First-principles data

M-phase (P21/c) HfO₂ (011) film with 8 layers of metal ions and vacuum on both sides, HCl coverage of 1 per 37 Å² on each side; r2SCAN+rVV10 (remark: not checked against measurements); surface energy (mean of both faces, relative to the crystal and free HCl at 0 K): 0.70 J/m²; energy relative to the bulk monoclinic (P21/c) phase and free HCl at 0 K: 203.8 meV per cation; energy change from the bare film (per HCl taken up, negative if favorable): -2.985 eV
a free-standing (011) film of 8 cation layers cut from monoclinic (P21/c) ZrO2, with 1 × (O replaced by NH) on each face per 38 Å² cell; r2SCAN+rVV10 (remark: not checked against measurements); surface energy (mean of both faces, relative to the crystal and free NH3 and H2O at 0 K): 2.24 J/m²; energy relative to the bulk monoclinic (P21/c) phase and free NH3 and H2O at 0 K: 663.9 meV per cation; energy change from the bare film (per O replaced by NH, taking up NH3 and giving off H2O, negative if favorable): 1.046 eV